{"formula": "initially bare Mo(211), after adsorbing 2.1 N per nm²", "case": "0.97 nm² cell", "xc": "r2SCAN+rVV10", "remark": "from a provisional projection; its electronic state is in doubt; r2SCAN+rVV10's magnetism here may be an artefact", "mean ICOHP per N–Mo bond, added N with 4 Mo neighbours [eV]": -4.14, "average covalent bond order ICOBI between N and Mo for newly added N bonded to 4 Mo": 0.61}